compound, space group, system, functional, result
SrNiCuZn, R3m, -, vdW-DF2, density of states within about 0.4 eV of the Fermi level 0.482 states/eV per atom
MgIrZn2, I4/mmm, "Pt substituting for Ir, substituted fraction x = 1/9", TASK, density of states within about 0.4 eV of the Fermi level 0.293 states/eV per atom
IrCoCu2Al6, P3m1, -, mBEEF, density of states within about 0.4 eV of the Fermi level 0.276 states/eV per atom
BaCa2Zn11, Immm, -, DFT-PBEsol, density of states within about 0.4 eV of the Fermi level 0.357 states/eV per atom; shear modulus (Hill average) 28.56 GPa; Young's modulus (Hill average) 73.89 GPa; highest zone-centre vibration of the computed cell 227.3 cm⁻¹; energy of mixing from Ca3Zn11 and Ba3Zn11 in the Immm structure -13.16 meV/atom; Poisson's ratio (Hill average) 0.294